Crystal & Functional & Remark & Result \\
\hline
side-chain bond scission in cyclo[C(C(C)(CH))CCC(CH3)(O)CHCH]* to form cyclo[C(C(C)2)CCC(CH3)(O)CHCH]* and H* on Ru(10-11) & harmonic transition-state theory on r2SCAN+rVV10//rev-vdW-DF2 & the same calculation in rev-vdW-DF2 missed its lab check on barriers & log10 k_fwd (s⁻¹) at 200 °C 4.7; log10 k_fwd (s⁻¹) at 300 °C 6.2; log10 k_fwd (s⁻¹) at 400 °C 7.3; common logarithm of the rate constant of the back reaction in s⁻¹ per site, at 300 °C and unit coverages 6.8 \\
CH3OH + I → CH3O + HI reaction with all species adsorbed on Mo(321) & harmonic transition-state theory on rev-vdW-DF2 & this method missed its lab check on barriers & log10 k_fwd (s⁻¹ per site, unit coverages) at 200 °C 4.5; log10 k_fwd (s⁻¹ per site, unit coverages) at 300 °C 5.9; log10 k_fwd (s⁻¹ per site, unit coverages) at 400 °C 6.8; common logarithm of the rate constant of the back reaction in s⁻¹ per site, at 300 °C and unit coverages 11.1 \\